As measured, BaS (Fm-3m) has a cohesive energy of 217.6 kcal/mol (experimental atomization energy per formula unit). As measured, BaS (cubic, Fm-3m) has a density of 4.3 g/cm³ (293 K). r2SCAN+rVV10 predicts that B2 BaS has a density of 5.08 g/cm³, an energy above competing phases of 158 meV/atom and a cohesive energy of 4.94 eV/atom.

r2SCAN+rVV10 predicts that Ba<sub>3</sub>P<sub>14</sub> (P2<sub>1</sub>/c) has a density of 3.30 g/cm³, an energy above competing phases of -7 meV/atom and a cohesive energy of 3.94 eV/atom.

DFT (PBEsol) predicts that AuTi<sub>5</sub>N<sub>4</sub> (P6<sub>3</sub>/mmc) has a density of 7.58 g/cm³, an energy above competing phases of 28 meV/atom and a states at Fermi level of 0.62 per eV per atom.

DFT (r2SCAN) gives Ti<sub>2</sub>Cu<sub>3</sub> (P4/nmm) a density of 7.02 g/cm³, an energy above competing phases of 2 meV/atom, a cohesive energy of 4.35 eV/atom and a states at Fermi level of 0.30 per eV per atom.

r2SCAN+rVV10 gives NaMo3Se3 (P63/m) a density of 6.28 g/cm³, an energy above competing phases of -31 meV/atom and a cohesive energy of 4.63 eV/atom.

DFT (r2SCAN) predicts that post-spinel CdRh<sub>2</sub>O<sub>4</sub> has a density of 8.36 g/cm³, an energy above competing phases of 40 meV/atom and a cohesive energy of 4.34 eV/atom.

As measured, TiGeTe6 (monoclinic) has a density of 6.39 g/cm³ (single crystal, 113 K, X-ray density). r2SCAN+rVV10 predicts that TiGeTe<sub>6</sub> (C2/m) has a density of 6.17 g/cm³, an energy above competing phases of -13 meV/atom and a cohesive energy of 3.34 eV/atom.

vdW-DF-cx gives hexagonal Sb2Te (P-3m1) a density of 6.61 g/cm³, an energy above competing phases of 6 meV/atom and a states at Fermi level of 0.06 per eV per atom.

DFT (LDA) gives Y<sub>3</sub>GaN<sub>2</sub> (P6<sub>3</sub>/mmc) a density of 5.88 g/cm³, an energy above competing phases of 82 meV/atom and a states at Fermi level of 0.37 per eV per atom.

DFT (r2SCAN) predicts that Sr<sub>3</sub>Sn<sub>5</sub> (Cmcm) has a density of 5.59 g/cm³, an energy above competing phases of 22 meV/atom, a cohesive energy of 3.34 eV/atom and a states at Fermi level of 0.41 per eV per atom.

r2SCAN+U gives ScV<sub>2</sub>O<sub>6</sub> (P1) a density of 3.77 g/cm³ and an energy above competing phases of 64 meV/atom.

r2SCAN+rVV10 gives Bi<sub>14</sub>PdBr<sub>16</sub> (P-1) a density of 6.70 g/cm³, an energy above competing phases of 17 meV/atom and a cohesive energy of 2.62 eV/atom.

DFT (r2SCAN) predicts that Tm<sub>3</sub>Pt<sub>5</sub> (Cmcm) has a density of 16.34 g/cm³, an energy above competing phases of -9 meV/atom and a states at Fermi level of 0.32 per eV per atom.

DFT (r2SCAN) gives CuGeAsS (R3m) a density of 5.03 g/cm³, an energy above competing phases of -18 meV/atom and a cohesive energy of 3.65 eV/atom.

DFT (r2SCAN) predicts that KBiS2 (R-3m) has a density of 4.75 g/cm³, an energy above competing phases of -68 meV/atom and a cohesive energy of 3.19 eV/atom.

r2SCAN+rVV10 predicts that CsAgSn3 (I4mm) has a density of 6.60 g/cm³, an energy above competing phases of 50 meV/atom, a cohesive energy of 3.04 eV/atom and a states at Fermi level of 0.44 per eV per atom.